strained cells' levels (r2SCAN, without spin-orbit coupling) gives Cu2InAlTe4 in I-4 a valence-band deformation potential of 1.8 eV.
strained cells' levels (r2SCAN, without spin-orbit coupling) gives MgZn7O8 in P3m1 a valence-band deformation potential of 1.7 eV.
strained cells' levels (r2SCAN, without spin-orbit coupling) predicts that Sr3Ir(CN)3 in P63/m has a valence-band deformation potential of 2.1 eV.
strained cells' levels (r2SCAN, without spin-orbit coupling) gives CdInSbTe in R3m a valence-band deformation potential of 2.4 eV.
strained cells' levels (r2SCAN, without spin-orbit coupling) gives CuBe2GaTe4 in I-42m a valence-band deformation potential of 1.7 eV.
strained cells' levels (r2SCAN, without spin-orbit coupling) predicts that In4Se3 (tetraindium triselenide) in Pnnm (temperature: 300, bands: hse06, carriers: holes, doping: 19) has a valence-band deformation potential of 2.6 eV.
strained cells' levels (r2SCAN, without spin-orbit coupling) gives La3BiS6 in P21/m (temperature: 900, bands: hse06, carriers: holes, doping: 19) a valence-band deformation potential of 1.2 eV.
strained cells' levels (r2SCAN, without spin-orbit coupling) gives Ca3SnSe4 in P4/mmm a valence-band deformation potential of 2.7 eV.